First-principles data

1. OH-terminated amorphous SiO2 (4.1 OH nm⁻²), tetrakis(tert-butoxo)hafnium adsorbed on a full inhibitor layer of trimethoxy(propyl)silane (bound by Si(nPr)(OMe)3 + H* → SiC5H13O2* + CH4O; 2.8 per nm²), less one molecule per cell,, 1.45 nm² cell: transition-state theory on r2SCAN+rVV10 (remark: not checked against measurements; crowded by its periodic images; one patch of a glass that a learned potential made; the slab has a lower form; with estimated vibrations) Ea(molecular desorption, 250 °C) in the Arrhenius rate law 0.90 eV, log10 of the prefactor of molecular desorption in s⁻¹ at 250 °C 20.8, 150 °C rate constant for desorption as the intact molecule, as log10(k/s⁻¹) 10.1, 250 °C rate constant for desorption as the intact molecule, as log10(k/s⁻¹) 12.2
2. TiN(111) capped by 1 ML O in the next-layer N positions, with one in three O bearing H, bis(cyclopentadienyl)cobalt adsorbed, 0.93 nm² cell: transition-state theory on optB88-vdW//r2SCAN+rVV10 (remark: not checked against measurements) Ea(molecular desorption, 250 °C) in the Arrhenius rate law 0.95 eV, 150 °C rate constant for desorption as the intact molecule, as log10(k/s⁻¹) 6.4, 250 °C rate constant for desorption as the intact molecule, as log10(k/s⁻¹) 8.6, 350 °C rate constant for desorption as the intact molecule, as log10(k/s⁻¹) 10.0, 450 °C rate constant for desorption as the intact molecule, as log10(k/s⁻¹) 11.1
3. clean (110) facet of W, MoO2Cl2 adsorbed on a full inhibitor layer of acetic acid (bound by AcOH → C2H3O2* + ½ H2; 7.4 per nm²), 1.48 nm² cell: transition-state theory on rev-vdW-DF2//r2SCAN+rVV10 (remark: not checked against measurements; the adsorbed precursor is ionized, so this holds only at about one per cell; with estimated vibrations) Ea(molecular desorption, 400 °C) in the Arrhenius rate law 0.58 eV, 250 °C rate constant for desorption as the intact molecule, as log10(k/s⁻¹) 10.8, 400 °C rate constant for desorption as the intact molecule, as log10(k/s⁻¹) 12.1, 550 °C rate constant for desorption as the intact molecule, as log10(k/s⁻¹) 12.9
4. clean (0001) facet of Ru, bis(ethylcyclopentadienyl)ruthenium adsorbed on a full inhibitor layer of 1,3-dimethylimidazol-2-ylidene (bound by IMe → C5H7N2* + ½ H2; 3.8 per nm²), 1.57 nm² cell: transition-state theory on optB88-vdW//r2SCAN+rVV10 (remark: not checked against measurements; with estimated vibrations) Ea(molecular desorption, 250 °C) in the Arrhenius rate law 0.72 eV, 150 °C rate constant for desorption as the intact molecule, as log10(k/s⁻¹) 9.7, 250 °C rate constant for desorption as the intact molecule, as log10(k/s⁻¹) 11.3, 350 °C rate constant for desorption as the intact molecule, as log10(k/s⁻¹) 12.4
5. amorphous Si3N4 with 4.3 NH2 and 4.3 NH per nm², bis(acetylacetonato)dioxomolybdenum adsorbed on a full inhibitor layer of acetic acid (bound by AcOH + NH2* → C2H3O2* + NH3; 4.3 per nm²), 1.16 nm² cell: transition-state theory on r2SCAN+rVV10 (remark: not checked against measurements; one patch of a glass that a learned potential made; the slab has a lower form; with estimated vibrations) Ea(molecular desorption, 250 °C) in the Arrhenius rate law 0.92 eV, log10 of the prefactor of molecular desorption in s⁻¹ at 250 °C 18.6, 150 °C rate constant for desorption as the intact molecule, as log10(k/s⁻¹) 7.5, 250 °C rate constant for desorption as the intact molecule, as log10(k/s⁻¹) 9.7, 350 °C rate constant for desorption as the intact molecule, as log10(k/s⁻¹) 11.1
6. hydroxylated m-ZrO2(-111) with 4.5 × 10¹⁴ bridging OH/cm², HfCl4 adsorbed on a full inhibitor layer of butanethiol (bound by BuSH + OH* → C4H9S* + H2O; 3.0 per nm²), less one molecule per cell,, 1.33 nm² cell: transition-state theory on rev-vdW-DF2//r2SCAN+rVV10 (remark: not checked against measurements; with estimated vibrations) Ea(molecular desorption, 250 °C) in the Arrhenius rate law 2.25 eV, 150 °C rate constant for desorption as the intact molecule, as log10(k/s⁻¹) -9.5, 250 °C rate constant for desorption as the intact molecule, as log10(k/s⁻¹) -4.3, 350 °C rate constant for desorption as the intact molecule, as log10(k/s⁻¹) -0.9
7. bare Mo(110), Mo(C6H6)2 adsorbed on a full inhibitor layer of butanethiol (bound by BuSH → C4H9S* + ½ H2; 5.9 per nm²), less one molecule per cell,, 1.54 nm² cell: transition-state theory on rev-vdW-DF2//r2SCAN+rVV10 (remark: not checked against measurements; a structure isn't fully relaxed; with estimated vibrations) Ea(molecular desorption, 250 °C) in the Arrhenius rate law 0.41 eV, 150 °C rate constant for desorption as the intact molecule, as log10(k/s⁻¹) 11.5, 250 °C rate constant for desorption as the intact molecule, as log10(k/s⁻¹) 12.5, 350 °C rate constant for desorption as the intact molecule, as log10(k/s⁻¹) 13.1
8. OH-terminated amorphous Ta2O5 (4.7 OH nm⁻²), H2O adsorbed on a full inhibitor layer of acetylacetone (enol) (bound by Hacac + OH* → C5H7O2* + H2O; 3.1 per nm²), 1.27 nm² cell: transition-state theory on rev-vdW-DF2//r2SCAN+rVV10 (remark: r2SCAN+rVV10 missed its lab check on layers' densities and losses; one patch of a glass that a learned potential made; the slab has a lower form) Ea(molecular desorption, 250 °C) in the Arrhenius rate law 0.38 eV, 150 °C rate constant for desorption as the intact molecule, as log10(k/s⁻¹) 10.8, 250 °C rate constant for desorption as the intact molecule, as log10(k/s⁻¹) 11.7, 350 °C rate constant for desorption as the intact molecule, as log10(k/s⁻¹) 12.3, 450 °C rate constant for desorption as the intact molecule, as log10(k/s⁻¹) 12.7
9. OH-terminated amorphous Al2O3 (7.2 OH nm⁻²), MoOCl4 adsorbed on a full inhibitor layer of bis(dimethylamino)dimethylsilane (bound by SiMe2(NMe2)2 + H* → SiC4H12N* + C2H7N; 1.8 per nm²), 1.11 nm² cell: transition-state theory on rev-vdW-DF2//r2SCAN+rVV10 (remark: not checked against measurements; one patch of a glass that a learned potential made; the slab has a lower form; with estimated vibrations) Ea(molecular desorption, 400 °C) in the Arrhenius rate law 0.53 eV, 250 °C rate constant for desorption as the intact molecule, as log10(k/s⁻¹) 11.4, 400 °C rate constant for desorption as the intact molecule, as log10(k/s⁻¹) 12.6
10. clean (111) facet of Cu, RuO4 adsorbed on a full inhibitor layer of diethyl sulfide (bound by Et2S → C4H9S* + ½ H2; 2.7 per nm²), less one molecule per cell,, 1.48 nm² cell: transition-state theory on rev-vdW-DF2//r2SCAN+rVV10 (remark: not checked against measurements; with estimated vibrations) Ea(molecular desorption, 250 °C) in the Arrhenius rate law 2.94 eV, 150 °C rate constant for desorption as the intact molecule, as log10(k/s⁻¹) -18.0, 250 °C rate constant for desorption as the intact molecule, as log10(k/s⁻¹) -11.3, 350 °C rate constant for desorption as the intact molecule, as log10(k/s⁻¹) -6.7
11. OH-terminated amorphous HfO2 (6.7 OH nm⁻²), methoxo(methyl)bis(methylcyclopentadienyl)hafnium adsorbed on a full inhibitor layer of trimethoxy(propyl)silane (bound by Si(nPr)(OMe)3 + H* → SiC5H13O2* + CH4O; 2.5 per nm²), 1.19 nm² cell: transition-state theory on HSE06-D3(BJ)//r2SCAN+rVV10 (remark: not checked against measurements; one patch of a glass that a learned potential made; with estimated vibrations) Ea(molecular desorption, 250 °C) in the Arrhenius rate law 0.73 eV, 150 °C rate constant for desorption as the intact molecule, as log10(k/s⁻¹) 10.0, 250 °C rate constant for desorption as the intact molecule, as log10(k/s⁻¹) 11.7, 350 °C rate constant for desorption as the intact molecule, as log10(k/s⁻¹) 12.8